First-principles data

Compound  Space group  System  Method  Chlorine adsorption energy calculated with the HSE06 hybrid functional [eV]
Sc2Ga2Al5 intermetallic  P4/mmm, no. 123  (001) face  the study of adsorption in HSE06 (starting from r²SCAN's structures)  -0.98
Li2Mg3W5N10 (lithium magnesium tungsten nitride)  Cmcm, no. 63  (001) face  the study of adsorption in HSE06 (starting from r²SCAN's structures)  -2.76